Computed values

TiN (100), bare, H2 adsorbed on a full inhibitor layer of octylphosphonic acid (bound by OctPO3H2 → PC8H18O3* + ½ H2; 5.0 per nm²), 1.78 nm² cell
functional: r2SCAN+rVV10
shortest distance from the molecule's H to the surface's Ti: 2.19 Å
net Bader charge of the adsorbed molecule: 0.00 e